## amorphous InGaZnO4 (cooled at 270 K/ps), O atom (bonded to 3 Ga; 2.66 Å from the defect) at interstitial H (charge -1; as a hydroxyl; nearest metals Ga at 2.5 Å, Zn at 2.6 Å, Ga at 2.6 Å, In at 2.8 Å and Ga at 3.0 Å)
r2SCAN results
remark: such values missed their lab check; a learned potential made the glass; metals trap two of the electrons, and in HSE06 such forms are almost never as stable as charge +1; includes a lasting rearrangement of the glass
oxygen-17 quadrupolar coupling C_Q: 5.30 MHz
EFG asymmetry parameter η: 0.13